r²SCAN+U predicts that TiRb2O3 (Cmce, No. 64) has a calculated density of 3.70 g/cm³ and a ΔE vs. competing phases of 12 meV per atom.

r²SCAN+rVV10 gives SnReO3 (R-3) a calculated density of 8.18 g/cm³, a ΔE vs. competing phases of 187 meV per atom and a cohesive energy of 5.49 eV/atom.